Computed values

RPA@PBEsol gives tetragonal Co₄Ga [I4/m] (NSP calculation) (remark: doubtful: it includes the strain energy of another functional's geometry) an energy relative to the ferromagnetically initialized state of 153.2 meV per Co atom. r2SCAN meta-GGA gives cubic LaCo₂ [Fd3̄m] (AFM, alternating (001) planes) (remark: doubtful: it includes the strain energy of another functional's geometry) an energy relative to the ferromagnetically initialized state of 105.7 meV per Co atom. N12 predicts that monoclinic Ca₂CoTeO₆ [P2₁/c] (AFM, alternating (001) planes) (remark: doubtful: it includes the strain energy of another functional's geometry) has an energy relative to the ferromagnetically initialized state of -4.08 meV per Co atom. r2SCAN meta-GGA gives cubic Ba₂CoPO₆ [Fm3̄m] (NSP calculation) (remark: doubtful: the reference from which the result counts may be unsound) an energy relative to the ferromagnetically initialized state of 1269 meV per Co atom. r2SCAN meta-GGA gives cubic WCo₂ [Fd3̄m] (NSP calculation) (remark: doubtful: it includes the strain energy of another functional's geometry) an energy relative to the ferromagnetically initialized state of 118.5 meV per Co atom. r2SCAN meta-GGA predicts that rhombohedral CoAl₆ [R3̄m] (NSP calculation) (remark: doubtful: it includes the strain energy of another functional's geometry) has an energy relative to the ferromagnetically initialized state of 90.51 meV per Co atom. r2SCAN meta-GGA gives Hf2CoIn [P4/mmm] (spins alternating (100) planes) (remark: doubtful: it includes the strain energy of another functional's geometry) an energy relative to the ferromagnetically initialized state of 19.67 meV per Co atom. r2SCAN meta-GGA predicts that TaCo2 [Fd-3m] (spins alternating (001) planes) (remark: doubtful: it includes the strain energy of another functional's geometry) has an energy relative to the ferromagnetically initialized state of 96.26 meV per Co atom. r2SCAN meta-GGA predicts that orthorhombic Co₅Pd₂ [Immm] (NSP calculation) (remark: doubtful: it includes the strain energy of another functional's geometry) has an energy relative to the ferromagnetically initialized state of 602.9 meV per Co atom. r2SCAN meta-GGA predicts that orthorhombic Co₃Zn₂B₂ [Cmmm] (AFM, alternating (100) planes) (remark: doubtful: it includes the strain energy of another functional's geometry) has an energy relative to the ferromagnetically initialized state of 11.35 meV per Co atom. r2SCAN meta-GGA predicts that orthorhombic WCo₆Al₅ [Cmmm] (AFM, alternating (001) planes) (remark: doubtful: it includes the strain energy of another functional's geometry) has an energy relative to the ferromagnetically initialized state of 28.41 meV per Co atom. rMS-RPBEl predicts that tetragonal Sr₂CoO₃Cl [P4/nmm] (NSP calculation) (remark: doubtful: it includes the strain energy of another functional's geometry) has an energy relative to the ferromagnetically initialized state of -264.9 meV per Co atom.